Task: estimate the r²SCAN+rVV10 result for P63/mmc Nb2GaC(10-10) on C2/m SrBi2O4(100).
Answer: shortest distance across 1.86 Å and interface dipole 2.07 eV

Q: What does r²SCAN+rVV10 give for cubic HfN(100) on cubic ZnSe(110)?
A: The shortest distance across is 2.74 Å and the interface dipole is -2.34 eV.